First-principles data

| Formula | Symmetry | System | experimental value | Functional | Remark | Result |
|---|---|---|---|---|---|---|
| SrCo2 | Fd-3m | on the lattice of SrRh2 | - | r2SCAN | without LO-TO splitting | highest-frequency Γ mode without LO–TO splitting 187 cm^-1 |
| In2Mn2N3Cl3 | P-6m2 | - | - | LDA | - | total magnetic moment per atom 0.67 Bohr magnetons per atom |
| WAg | Pmma | - | - | LDA | - | average volume per atom 15.7 Å3/atom |
| aluminum thiophosphate | I222 | +2.4% biaxial strain in the (001) plane | - | LDA | doubtful: it relaxed to a cell whose proportions differ from the given one's by over 8%; without LO-TO splitting | highest-frequency Γ mode without LO–TO splitting 570 cm^-1 |
| Zr2O3S | Pmm2 | +2% biaxial strain in the (001) plane, other dimensions held | - | PET-OMat-S (machine-learned potential) | - | energy difference ΔE with respect to the unstrained lattice 10.81 meV per atom; average in-plane stress (tensile positive) 4.968 GPa |
| ordered In0.5Ga0.5AlO3 | Cm | - | - | PBEsol | - | formation energy from the elements -2.37 eV per atom |
| ordered Mg0.5Zn0.5TeO4 | P2 | - | - | HSE06@PBE | - | theoretical E_gap 2.78 eV |
| Mn3Fe3Ga2 | Amm2 | -1.5% biaxial strain in the (010) plane | - | PBEsol | doubtful | density of states within about 0.2 eV of the Fermi energy 1.012 states/eV per atom; energy difference ΔE with respect to the unstrained lattice 13.51 meV per atom |
| La2MnSiO6 | P-1 | - | - | PBE | not the ground state; doubtful | electron band mass 2.14 m0 |
| ScCu2InO4 | P-3m1 | - | - | SevenNet-l3i5 (machine-learned potential) | - | Voigt–Reuss–Hill shear modulus 37.79 GPa; Hill Young's modulus E_H 103.1 GPa; stiffness matrix element C11 162.9 GPa; stiffness matrix element C12 71.81 GPa; stiffness matrix element C13 99.63 GPa; stiffness matrix element C33 353.6 GPa |
| Si2GeN4 | P21/m | -1% uniaxial strain along [010] | - | PBEsol | - | unit-cell parameter a 7.758 Å; unit-cell parameter b 2.936 Å; unit-cell parameter c 7.790 Å; ρ_calc 3.982 g/cm3; average distance from each atom to its closest neighbor 1.746 Å; shortest Ge–X distance (X in the first shell) 1.812 Å |
| NbWV2O8 | P2/m | - | - | MACE-MPA-0 (machine-learned potential) | doubtful: it relaxed to a cell whose proportions differ from the given one's by over 8% | K_0 175 GPa |
| 2H-tungsten diselenide | P6_3/mmc | -4.5% uniaxial strain along [0001], other dimensions held | unstrained WSe2 (P63/mmc): static permittivity 16 (in the basal plane) | PBE+D3(BJ) | - | total (electronic + ionic) dielectric constant 14.5 |
| InGaCdO4 | R3m | +6.75% shear strain between [1-100] and [11-20] | - | PBE+D3(BJ) | - | m_h* (harmonic average over directions) 0.884 m0; energy difference ΔE with respect to the unstrained lattice 7.357 meV per atom; shear stress component 2.649 GPa |
| ordered W0.25Mo0.75O2 | Cmmm | - | - | PBE | - | theoretical E_gap 0.00 eV |
| GaAl2P2Sb | P3m1 | - | - | LDA | - | Voigt–Reuss–Hill shear modulus 37.93 GPa; Hill Young's modulus E_H 96.90 GPa; stiffness matrix element C11 125.5 GPa; stiffness matrix element C12 46.84 GPa; stiffness matrix element C13 39.35 GPa; stiffness matrix element C33 151.7 GPa |